Simulation summary

Crystal; Space group; Case; Functional; Total energy with respect to the R3̄m configuration with 29% unlike-atom pairs [meV per atom]
Sc₄Al₃N₇; R3̄m; 43% unlike-species pairs, R3̄m ordering; DFT-PBEsol; -0.941